PBEsol with spin–orbit coupling + Landauer transport gives Cl at the Σ3 (111)[1-10] symmetric tilt grain boundary in bcc W (interstitial solute, areal density 5.75 nm⁻²) (remark: the same calculation in r2SCAN missed its lab check on pure metals' clean boundaries; the functionals differ widely on the added resistance; may not be converged) an increase in resistance-area product over the clean boundary of 0.34 fΩ m², a resistance-area product of 1.78 fΩ m², a mean reflection coefficient for electrons of 58.5 % and an area-normalised Landauer conductance, G/A of 0.3287 ×10¹⁵ S/m². r2SCAN + Landauer transport predicts that C impurity at the Σ19 (331)/[1-10] symmetric tilt boundary of fcc Cu (interstitial solute, areal density 3.59 nm⁻²) (remark: this method missed its lab check on pure metals' clean boundaries; may not be converged) has an increase in resistance-area product over the clean boundary of 0.144 fΩ m², a resistance-area product of 0.398 fΩ m², a mean reflection coefficient for electrons of 31.5 % and an area-normalised Landauer conductance, G/A of 0.7920 ×10¹⁵ S/m².